DFT results

Fe3Ir4 in I4/mmm / MACE-MPA-0 (machine-learned potential) / Voigt–Reuss–Hill shear modulus: 114.9 GPa / Young's modulus (Voigt–Reuss–Hill average): 293.5 GPa / elastic constant C11: 463.2 GPa / elastic constant C12: 76.82 GPa / elastic constant C13: 183.5 GPa / elastic constant C33: 226.2 GPa
SrRh2SiGe in P4/nmm / PET-MAD-S 1.6 (machine-learned potential) / Voigt–Reuss–Hill shear modulus: 43.75 GPa / Young's modulus (Voigt–Reuss–Hill average): 116.2 GPa / ΔE relative to Cm: 86.99 meV/atom / VRH Poisson's ratio: 0.328 / longitudinal sound speed in the polycrystalline material: 4.848 km s⁻¹ / speed of sound (shear waves, polycrystal): 2.455 km s⁻¹
LiScPb2O6 in R3 / MACE-MPA-0 (machine-learned potential) / Voigt–Reuss–Hill shear modulus: 51.55 GPa / Young's modulus (Voigt–Reuss–Hill average): 129.6 GPa / elastic constant C11: 164.7 GPa / elastic constant C12: 62.59 GPa / elastic constant C13: 47.92 GPa / elastic constant C33: 156.0 GPa
Pd4CoNi4 in I4/mmm / EAM (force field) / Voigt–Reuss–Hill shear modulus: 50.46 GPa / Young's modulus (Voigt–Reuss–Hill average): 136.9 GPa / elastic constant C11: 248.0 GPa / elastic constant C12: 89.92 GPa / elastic constant C13: 138.5 GPa / elastic constant C33: 196.7 GPa
BaPd2Al5 in Immm / PET-OMat-S (machine-learned potential) / Voigt–Reuss–Hill shear modulus: 38.47 GPa / Young's modulus (Voigt–Reuss–Hill average): 96.93 GPa / VRH Poisson's ratio: 0.260 / longitudinal sound speed in the polycrystalline material: 4.875 km s⁻¹ / speed of sound (shear waves, polycrystal): 2.776 km s⁻¹ / Debye temperature from elastic wave velocities: 337.5 K
Lu2Co3NiSi4 in Ibam, Ibam order with 50% unlike pairs / PET-OMat-S (machine-learned potential) / Voigt–Reuss–Hill shear modulus: 83.35 GPa / Young's modulus (Voigt–Reuss–Hill average): 210.1 GPa / maximum phonon frequency at Γ (simulation cell): 434.1 1/cm / configurational energy (C222 ordering taken as zero): 0.658 meV/atom / VRH Poisson's ratio: 0.260 / longitudinal sound speed in the polycrystalline material: 5.629 km s⁻¹
MgCo2Pd9 in I4/mmm / PET-OMat-S (machine-learned potential) / Voigt–Reuss–Hill shear modulus: 55.01 GPa / Young's modulus (Voigt–Reuss–Hill average): 146.5 GPa / elastic constant C11: 238.3 GPa / elastic constant C12: 69.98 GPa / elastic constant C13: 124.8 GPa / elastic constant C33: 186.7 GPa
Fe2Pt6CuAg in Cm / PET-OMat-S (machine-learned potential) / Voigt–Reuss–Hill shear modulus: 58.37 GPa / Young's modulus (Voigt–Reuss–Hill average): 158.2 GPa / VRH Poisson's ratio: 0.355 / longitudinal sound speed in the polycrystalline material: 4.007 km s⁻¹ / speed of sound (shear waves, polycrystal): 1.897 km s⁻¹ / Debye temperature from elastic wave velocities: 258.4 K
TiV2Co in Immm / MACE-MPA-0 (machine-learned potential) / Voigt–Reuss–Hill shear modulus: 50.37 GPa / Young's modulus (Voigt–Reuss–Hill average): 137.0 GPa / VRH Poisson's ratio: 0.360 / longitudinal sound speed in the polycrystalline material: 5.955 km s⁻¹ / speed of sound (shear waves, polycrystal): 2.785 km s⁻¹ / Debye temperature from elastic wave velocities: 393.6 K
Sr2AgO2I in R-3m / SevenNet-l3i5 (machine-learned potential) / Voigt–Reuss–Hill shear modulus: 17.00 GPa / Young's modulus (Voigt–Reuss–Hill average): 45.54 GPa / elastic constant C11: 74.85 GPa / elastic constant C12: 36.52 GPa / elastic constant C13: 28.42 GPa / elastic constant C33: 88.21 GPa
GeBi2Sb2S7 in P-3m1 / rVV10 / Voigt–Reuss–Hill shear modulus: 24.49 GPa / Young's modulus (Voigt–Reuss–Hill average): 61.19 GPa / elastic constant C11: 96.04 GPa / elastic constant C12: 28.60 GPa / elastic constant C13: 23.44 GPa
Ag2CdGeS3Te in Pc / PET-OMAD-S (machine-learned potential) / Voigt–Reuss–Hill shear modulus: 14.38 GPa / Young's modulus (Voigt–Reuss–Hill average): 37.90 GPa / maximum phonon frequency at Γ (simulation cell): 366.3 1/cm / configurational energy (Cm ordering taken as zero): 2.689 meV/atom / VRH Poisson's ratio: 0.318 / longitudinal sound speed in the polycrystalline material: 3.159 km s⁻¹
HgMgSeTe in R3m / DFT-PBEsol / Voigt–Reuss–Hill shear modulus: 12.72 GPa / Young's modulus (Voigt–Reuss–Hill average): 34.72 GPa / elastic constant C11: 63.56 GPa / elastic constant C12: 33.89 GPa / elastic constant C13: 30.47 GPa / elastic constant C33: 67.93 GPa
YSc2SnC in P4/mmm / MACE-MPA-0 (machine-learned potential) / Voigt–Reuss–Hill shear modulus: 68.16 GPa / Young's modulus (Voigt–Reuss–Hill average): 163.6 GPa / elastic constant C11: 192.6 GPa / elastic constant C12: 58.64 GPa / elastic constant C13: 42.06 GPa / elastic constant C33: 155.5 GPa
YLuBi in P4/nmm / PET-OMAD-S (machine-learned potential) / Voigt–Reuss–Hill shear modulus: 25.96 GPa / Young's modulus (Voigt–Reuss–Hill average): 67.64 GPa / elastic constant C11: 76.58 GPa / elastic constant C12: 56.82 GPa / elastic constant C13: 31.30 GPa / elastic constant C33: 124.0 GPa
Pd2AuTe6 in P-31c / SevenNet-l3i5 (machine-learned potential) / Voigt–Reuss–Hill shear modulus: 16.53 GPa / Young's modulus (Voigt–Reuss–Hill average): 44.53 GPa / maximum phonon frequency at Γ (simulation cell): 156.4 1/cm / energy per atom referenced to the P-31m-ordered phase with 67% unlike pairs: 1.258 meV/atom / VRH Poisson's ratio: 0.347 / longitudinal sound speed in the polycrystalline material: 2.901 km s⁻¹
C2H12F6N6Ti in C2/m / SevenNet-0+D3(BJ) (machine-learned potential) / Voigt–Reuss–Hill shear modulus: 6.52 GPa / Young's modulus (Voigt–Reuss–Hill average): 17.78 GPa / VRH Poisson's ratio: 0.364
Mg2In3 in R-3m / SevenNet-0 (machine-learned potential) / Voigt–Reuss–Hill shear modulus: 5.63 GPa / Young's modulus (Voigt–Reuss–Hill average): 16.11 GPa / elastic constant C11: 44.24 GPa / elastic constant C12: 36.71 GPa / elastic constant C13: 33.75 GPa / elastic constant C33: 52.89 GPa
SrTa2O6 in P4/mmm / DFT-r2SCAN / Voigt–Reuss–Hill shear modulus: 100.9 GPa / Young's modulus (Voigt–Reuss–Hill average): 262.2 GPa / elastic constant C11: 458.1 GPa / elastic constant C12: 67.92 GPa / elastic constant C13: 118.3 GPa
TiW2Mo4Al in R-3m, R-3m order with 50% unlike pairs / PET-OMat-S (machine-learned potential) / Voigt–Reuss–Hill shear modulus: 65.72 GPa / Young's modulus (Voigt–Reuss–Hill average): 179.1 GPa / elastic constant C11: 319.3 GPa / elastic constant C12: 171.5 GPa / elastic constant C13: 155.7 GPa / elastic constant C33: 344.7 GPa
BaPbTeO6 in P312 / DFT-r2SCAN / Voigt–Reuss–Hill shear modulus: 34.77 GPa / Young's modulus (Voigt–Reuss–Hill average): 91.81 GPa / elastic constant C11: 176.6 GPa / elastic constant C12: 97.07 GPa / elastic constant C13: 48.22 GPa
hcp Cu / MACE-MPA-0 (machine-learned potential) / Voigt–Reuss–Hill shear modulus: 46.21 GPa / Young's modulus (Voigt–Reuss–Hill average): 124.0 GPa / elastic constant C11: 200.0 GPa / elastic constant C12: 117.9 GPa / elastic constant C13: 75.40 GPa / elastic constant C33: 235.4 GPa [measured: Cu (Fm-3m): shear modulus 48.3 GPa (293 K, 99.9% purity); Cu (fcc, Fm-3m): Young's modulus 130 GPa (298 K)]
Cu3PSe4 in I-42m / vdW-DF3-opt1 / Voigt–Reuss–Hill shear modulus: 27.36 GPa / Young's modulus (Voigt–Reuss–Hill average): 73.13 GPa / elastic constant C11: 98.37 GPa / elastic constant C12: 61.81 GPa / elastic constant C13: 64.11 GPa / elastic constant C33: 93.67 GPa
ScTa2Al4 in I4/mmm / PET-MAD-S 1.6 (machine-learned potential) / Voigt–Reuss–Hill shear modulus: 82.01 GPa / Young's modulus (Voigt–Reuss–Hill average): 199.3 GPa / elastic constant C11: 205.8 GPa / elastic constant C12: 80.56 GPa / elastic constant C13: 56.52 GPa / elastic constant C33: 252.8 GPa